Calculated properties

Calculations on Cu2HgGeS2Te2 (Fmm2, orthorhombic) (-0.8% biaxial strain in the (010) plane) with HSE06 yield a volume of 24.2 Å³ per atom.
With r2SCAN, we obtain for Ti3NbC2N2 (P4mm, tetragonal) (on the lattice of Ti3VC2N2) (remark: doubtful) a phonon-induced electrical resistivity parallel to the basal plane at room temperature of 16.40 μΩ·cm, a phonon-limited resistivity along the c axis at room temperature of 29.73 μΩ·cm and an EPC constant λ of 0.704.
Calculations on BaCd2O3 (P-3m1) with PBEsol yield a formation enthalpy of -1.50 eV atom⁻¹.
Calculations on In2Ge2Ga2Te3Se3 (Amm2, orthorhombic) with LDA yield a density of states N(E) averaged over approximately EF ± 0.4 eV of 0.330 states/eV per atom.
Calculations on SrGeP2O8 (C2/m) (-1% uniaxial strain along [010]) with r2SCAN yield a total (electronic + ionic) dielectric constant of 10.4.
With PBEsol, we obtain for NiAlH6 (R-3, rhombohedral) a density of states N(E) averaged over approximately EF ± 0.2 eV of 0.137 states/eV per atom, a G_Hill of 29.33 GPa, a VRH Young's modulus of 67.76 GPa, an elastic stiffness constant C11 of 65.56 GPa, an elastic stiffness constant C12 of -4.38 GPa and an elastic stiffness constant C13 of 19.01 GPa.
Calculations on In4SbP3 (Pm-3m) (on the lattice of In4SbAs3) with HISS (remark: doubtful: the k-mesh, or the interpolation on it, may be too coarse) yield a density of states N(E) averaged over approximately EF ± 0.2 eV of 0.370 states/eV per atom.
With PET-OMat-S (machine-learned potential), we obtain for Ag2GaBS4 (I-4, tetragonal) a formation enthalpy of -0.38 eV atom⁻¹.